Simulation summary

r2SCAN molecular dynamics run on amorphous SiO2 with surface OH, after rearrangement, one impact of a neutral 25 eV Ar atom, incidence along the surface normal, lateral distance 1.06 Å to the O atom 2.2 Å below the top and 1.50 Å to the Si atom 2.4 Å below the top, slab temperature 0 K (remark: the total energy wasn't well conserved; one trajectory, not a mean; a learned potential made the glass) finished: kinetic energy of the atoms that stay (at the run's end, after 293 fs) = 9.31 eV, gain in potential energy (at the run's end, after 293 fs) = 7.44 eV, energy carried off by the damping that stands for the surrounding solid (at the run's end, after 293 fs) = 6.27 eV
r2SCAN molecular dynamics run on initially clean Si(100)-p(2×2) buckled-dimer surface with F at a coverage of 13.5 × 10¹⁴ cm⁻², one impact of a neutral 25 eV Xe atom, incident at 0° to the surface normal, trajectory 0.72 Å from F (height 1.0 Å above the top) and 1.81 Å from Si (depth 0.2 Å below the top), 0 K slab (remark: the total energy wasn't well conserved; one trajectory, not a mean) finished: kinetic energy of the atoms that stay (at the run's end, after 716 fs) = 4.09 eV, gain in potential energy (at the run's end, after 716 fs) = 6.97 eV, energy carried off by the damping that stands for the surrounding solid (at the run's end, after 716 fs) = 12.44 eV
r2SCAN molecular dynamics run on bare W(100) surface, one impact of a neutral 15 eV He atom, incidence along the surface normal, lateral distance 1.18 Å to an W atom at the top and 1.37 Å to an W atom 1.5 Å below the top, slab temperature 0 K (remark: one trajectory, not a mean) finished: kinetic energy of the atoms that stay (at the run's end, after 621 fs) = 2.59 eV, gain in potential energy (at the run's end, after 621 fs) = 9.09 eV, energy carried off by the damping that stands for the surrounding solid (at the run's end, after 621 fs) = 3.44 eV
r2SCAN molecular dynamics run on hydroxylated monoclinic HfO2(-111), with 2.3 terminal OH, 2.3 bridging OH and 2.3 H2O per nm², one impact of a neutral 25 eV Ar atom, incident along the normal, aimed at a point 0.1 Å from the highest Hf atom, on a line that passes 1.78 Å from O 1.0 Å below the top and 0.10 Å from Hf 2.1 Å below the top, slab at 0 K (remark: the total energy wasn't well conserved; one trajectory, not a mean) finished: kinetic energy of the atoms that stay (at the run's end, after 541 fs) = 4.77 eV, gain in potential energy (at the run's end, after 541 fs) = 4.31 eV, energy carried off by the damping that stands for the surrounding solid (at the run's end, after 541 fs) = 6.44 eV
r2SCAN molecular dynamics run on bare Cu(111), one impact of a neutral 25 eV Cl atom, incident along the normal, aimed at a point 0.1 Å from the highest Cu atom, on a line that passes 0.10 Å from Cu at the top and 1.36 Å from Cu 2.1 Å below the top, slab at 0 K (remark: an atom too slow to escape was removed all the same; one trajectory, not a mean) finished: kinetic energy of the atoms that stay (at the run's end, after 529 fs) = 3.46 eV, gain in potential energy (at the run's end, after 529 fs) = 6.27 eV, energy carried off by the damping that stands for the surrounding solid (at the run's end, after 529 fs) = 15.36 eV